Calculated properties

We ran DFT-LDA on a Zn substitutional on Pd (Zn_Pd) in PdCoLa2C (P4/mmm) (1 of 6 replaced) (remark: doubtful: it includes the strain energy of another functional's geometry) and found that its energy of substitution is 0.81 eV.

We ran hybrid DFT (HSE06) on Cd substituting for Ga (4-fold site) in Ga3S4 (I41/amd) (1 in 12) (remark: doubtful: it includes the strain energy of another functional's geometry) and found that its energy of substitution is -0.82 eV.